Computed values

[DFT (r2SCAN)] CsLi4BaSrLaAl12N16(101) slab (I-4, No. 82) (remark: may be polar): surface energy = 1.5 J/m²